DFT results

| compound | symmetry | system | theory | remark | result |
|---|---|---|---|---|---|
| MnSTe | Pca21 | (100) surface, 5.9 Å film | PBE | - | net moment 1.03 μB per atom |
| ordered Hf₀.₅Ti₀.₅GeSi | F222 | (110) facet, 10.9 Å thick film | PBEsol | doubtful: it includes the strain energy of another functional's geometry | surface energy 2.10 J/m² |
| Nb₂CN | P4/mmm | - | PET-OMAD-S (machine-learned potential) | - | volume 10.7 Å³ per atom |
| ordered Ga₀.₂Al₀.₈As | Imm2 | - | PBEsol | - | energy of formation -0.41 eV per atom |
| Ga2PAs | P3m1 | neutral As vacancy, 36-atom cell, from the pure elements | MACE-MPA-0 (machine-learned potential) | - | defect formation energy 2.64 eV |
| LiSc | P4/mmm | (110) facet, 12.5 Å thick film | PET-OMAD-S (machine-learned potential) | - | surface energy 0.86 J/m² |
| ordered Hf₀.₅Ti₀.₅SeTe | P3m1 | neutral vacancy on the Se sublattice (V_Se) (next to 3 Hf), 24-atom cell, chemical potentials of the pure elements | rev-vdW-DF2 | doubtful: it includes the strain energy of another functional's geometry | defect formation energy 4.01 eV |
| Zr₂AlN₃ | I4/mmm | (001) facet, 20.0 Å thick film | PBE | - | theoretical band gap 0.00 eV |